Computed values

r²SCAN+rVV10 gives Bi2Cu2O5 (space group R-3m) a computed bandgap of 0.00 eV.